Calculated properties

perovskite PbTiO3, (001) film at +3% biaxial strain, space group Pmc21, pseudocubic axes a ≤ b by PBEsol on r2SCAN+rVV10 geometries (remark: not checked against measurements; functionals give different space groups) -> average Born effective charge of Pb along the a axis 3.64 e, mean Pb BEC along b 3.64 e, ⟨Z*$_{cc}$⟩ of Pb 3.73 e, average Born effective charge of Ti along the a axis 5.37 e, mean Ti BEC along b 5.37 e, ⟨Z*$_{cc}$⟩ of Ti 6.16 e